DFT results

With DFT-PBEsol, we obtain for Rb substituting for Cs in CsLiCdTe2 in I-4m2 (1 in 9) a substitution energy E_sub of 0.2 eV.

With DFT-PBEsol, we obtain for manganese incorporated on the nickel sublattice (Mn_Ni) in YNiIn2 in Cmcm, #63 (1 in every 8 substituted) a substitution energy E_sub of 1.4 eV.

Calculations on chlorine incorporated on the selenium sublattice (Cl_Se) (site 3 of 3) in Ta2Se3Te in P-6m2, #187 (1 in every 18 substituted) with DFT (LDA) (remark: doubtful: it includes the strain energy of another functional's geometry) yield a substitution energy E_sub of -1.2 eV.

With DFT-PBEsol, we obtain for scandium incorporated on the titanium sublattice (Sc_Ti) in NiAs-type TiSe (1 in every 18 substituted) a substitution energy E_sub of -0.7 eV.

Calculations on manganese incorporated on the iron sublattice (Mn_Fe) in ScFe4Ga in F-43m, #216 (1 in every 16 substituted) with DFT-r2SCAN yield a substitution energy E_sub of 0.2 eV.

With DFT-HSE06, we obtain for calcium incorporated on the strontium sublattice (Ca_Sr) in Sr3Ni4Cu4 in I-42m, #121 (1 in every 9 substituted) a substitution energy E_sub of -0.1 eV.

With MACE-MPA-0 (machine-learned potential), we obtain for S substituting for O in Sr2ZrAlO6 in I4/mmm (1 in 18) a substitution energy E_sub of 2.5 eV.

Calculations on Sn substituting for Ga (site 1 of 4) in Ga4PSb3 in R3m (1 in 16) with PBEsol+D3(BJ) (remark: doubtful: it includes the strain energy of another functional's geometry) yield a substitution energy E_sub of 0.9 eV.

Calculations on a substitutional lead dopant (Pb_Ni) in fcc Ni (1 in every 27 substituted) with DFT-PBEsol yield a substitution energy E_sub of 1.4 eV.

Calculations on Nb substituting for Mg in post-perovskite MgGeO3 in Cmcm (1 in 6) with DFT-r2SCAN (remark: doubtful) yield a substitution energy E_sub of 4.7 eV.

With rVV10, we obtain for Ge substituting for Se in 1T-SnSe2 in P-3m1 (1 in 18) (remark: doubtful: it relaxed to a cell whose proportions differ from the given one's by over 8%) a substitution energy E_sub of 0.7 eV.

Calculations on gallium incorporated on the silicon sublattice (Ga_Si) in wurtzite-stannite Ag2ZnSiS4 (1 in every 4 substituted) with DFT-PBEsol yield a substitution energy E_sub of 0.7 eV.

Calculations on silver incorporated on the nickel sublattice (Ag_Ni) in VNiP in P-62m, #189 (1 in every 9 substituted) with DFT-r2SCAN yield a substitution energy E_sub of 3.2 eV.

With PET-MAD-S 1.6 (machine-learned potential), we obtain for cadmium incorporated on the tin sublattice (Cd_Sn) in ZrAgZnSn in Pmmm, #47 (1 in every 8 substituted) a substitution energy E_sub of 0.7 eV.

Calculations on iodine incorporated on the tellurium sublattice (I_Te) in W2Mo2S7Te in Pm, #6 (1 in every 4 substituted) with rVV10 yield a substitution energy E_sub of 0.7 eV.

Calculations on potassium incorporated on the barium sublattice (K_Ba) in BaTeSe2 in P4mm, #99 (1 in every 8 substituted) with rMS-RPBEl (remark: doubtful: it includes the strain energy of another functional's geometry) yield a substitution energy E_sub of 2.2 eV.

With SevenNet-0+D3(BJ) (machine-learned potential), we obtain for nitrogen incorporated on the oxygen sublattice (N_O) in Ba2RuInO6 in Fm-3m, #225 (1 in every 18 substituted) (remark: not the ground state) a substitution energy E_sub of 3.6 eV.

With DFT-r2SCAN, we obtain for germanium incorporated on the aluminum sublattice (Ge_Al) in YScPt4Al2 in P-6m2, #187 (1 in every 8 substituted) a substitution energy E_sub of 0.9 eV.

Calculations on Ru substituting for In in rock-salt InAs in Fm-3m (1 in 16) with DFT-r2SCAN (remark: doubtful) yield a substitution energy E_sub of 0.5 eV.

With DFT-HSE06, we obtain for lead incorporated on the germanium sublattice (Pb_Ge) (8-fold site) in Ca5Ge3 in I4/mcm, #140 (1 in every 12 substituted) a substitution energy E_sub of -0.3 eV.

Calculations on mercury incorporated on the aluminum sublattice (Hg_Al) in MgAu8Al2 in P-1, #2 (1 in every 6 substituted) with r2SCAN+SOC (remark: doubtful: it includes the strain energy of another functional's geometry) yield a substitution energy E_sub of 1.4 eV.

Calculations on vanadium incorporated on the arsenic sublattice (site 3 of 4) in AsS2 in P21, #4 (1 in every 8 substituted) with DFT-HSE06 (remark: doubtful: it includes the strain energy of another functional's geometry) yield a substitution energy E_sub of -1.9 eV.

With DFT-r2SCAN, we obtain for Co substituting for Ru in Mg2RuPt9 in P4/mmm (1 in 4) (remark: doubtful: the cells may be in different spin or electronic states, so their differences needn't come from the stated change) a substitution energy E_sub of -1.4 eV.

With DFT-PBEsol, we obtain for B substituting for C (site 3 of 3) in Hf4NbC5 in R-3m (1 in 20) a substitution energy E_sub of 0.5 eV.

With DFT-HSE06, we obtain for barium incorporated on the strontium sublattice (Ba_Sr) (4-fold site) in Sr9CaSi6 in C2/m, #12 (1 in every 18 substituted) a substitution energy E_sub of 0.3 eV.

With DFT-r2SCAN, we obtain for germanium incorporated on the tin sublattice (Ge_Sn) in Tl2Sn2S3 in C2/c, #15 (1 in every 8 substituted) a substitution energy E_sub of 0.5 eV.

With DFT-HSE06, we obtain for Al substituting for Ga in Ca3Ag3Ga in P-1 (1 in 4) a substitution energy E_sub of 0.3 eV.

Calculations on phosphorus incorporated on the tellurium sublattice (P_Te) (4-fold site) in Zr4BTe4 in C2/m, #12 (1 in every 12 substituted) with optPBE-vdW (remark: doubtful: it includes the strain energy of another functional's geometry) yield a substitution energy E_sub of 0.5 eV.

Calculations on Pd substituting for Cu (site 2 of 4) in SrCa3Cu4 in P3m1 (1 in 16) with MACE-MPA-0 (machine-learned potential) yield a substitution energy E_sub of -1.0 eV.

Calculations on sodium incorporated on the magnesium sublattice (Na_Mg) in cubic MgO2 (1 in every 16 substituted) with DFT-PBEsol yield a substitution energy E_sub of 4.0 eV.

Calculations on nitrogen incorporated on the oxygen sublattice (N_O) in Y4O in Pm-3m, #221 (1 in every 8 substituted) with DFT (LDA) (remark: doubtful: it includes the strain energy of another functional's geometry) yield a substitution energy E_sub of 2.8 eV.

With DFT-r2SCAN, we obtain for Pb substituting for Al (site 1 of 3) in AgAl5 in P-3m1 (1 in 20) a substitution energy E_sub of 1.8 eV.